First-principles data

tetragonal Cs₂PdPb₄ intermetallic (I4/mcm, tetragonal) was studied in r2SCAN+rVV10, where its ρ equals 6.76 g cm⁻³, its energy above the convex hull of competing phases equals -9 meV atom⁻¹, its cohesion energy equals 2.98 eV atom⁻¹ and its DOS at the Fermi level equals 0.29 per eV per atom.

Within r2SCAN, orthorhombic TiPt₂ intermetallic (Immm, orthorhombic) is found to have a ρ of 15.90 g cm⁻³, an energy above the convex hull of competing phases of 43 meV atom⁻¹, a cohesion energy of 6.29 eV atom⁻¹ and a DOS at the Fermi level of 0.57 per eV per atom.

Within r2SCAN, Sr6Au2Pb (Immm) is found to have a ρ of 5.62 g cm⁻³, a cohesion energy of 2.86 eV atom⁻¹ and a DOS at the Fermi level of 0.474 per eV per atom.

Within r2SCAN, cubic FeTeSe (P2₁3, cubic) (non-spin-polarized) is found to have a ρ of 7.94 g cm⁻³ and a cohesion energy of 3.28 eV atom⁻¹.